Formula; Space group; Theory; Elastic shear modulus [GPa]; E [GPa]; lab value
InSb3Se6; P21/m; r²SCAN+rVV10; 17; 42; -
Na2Ni2Mo3O12; No. 2; r²SCAN+U; 25; 65; -
Zr3Nb8C7; No. 164; r2SCAN; 132; 331; -
TiSbTe; P4/nmm; r2SCAN; 32; 84; -
MnCr6Hf4VO32; No. 8; r²SCAN+rVV10; 30; 68; -
K2MgS2; Ibam; r2SCAN; 12; 31; -
Sc3RhS6; No. 146; r²SCAN+rVV10; 39; 104; -
La2Pb5Sn3; No. 65; r2SCAN; 17; 44; -
ordered Nd2Te0.5Se2.5; No. 11; r²SCAN+rVV10; 37; 93; -
Be2CdGe5As2Te2; No. 115; r²SCAN+rVV10; 39; 98; -
ordered BiCd0.5Zn0.5O2Cl; No. 6; r²SCAN+D4; 21; 54; -
TaAg55Al8; No. 123; r2SCAN; 30; 83; -
Mg2ZnO3; No. 123; r2SCAN; 113; 279; -
Cu3Zr8N8S6; No. 166; r2SCAN; 63; 165; -
Ti9Fe4Ir3Bi2; No. 99; r2SCAN; 52; 135; -
Au2AlGe3As; No. 51; r2SCAN; 33; 88; -
vanadium disilicide (VSi2); No. 63; r2SCAN; 111; 270; VSi2 (P6222): shear modulus 142 GPa, Young's modulus 331 GPa
Hf24In7Ga8B24; P-62m; r2SCAN; 96; 239; -
Lu4Te5; No. 2; r2SCAN; 32; 80; -
Ti5CN3; No. 1; r2SCAN; 148; 367; -
ReOsPt2Ag2; No. 10; r2SCAN; 78; 210; -
SrNi2Zn3; P4/nmm; r²SCAN+rVV10; 16; 42; -
SrPd7ClF15; R3; r2SCAN; 30; 83; -
Fe2GaV3O12; No. 2; r²SCAN+U; 45; 116; -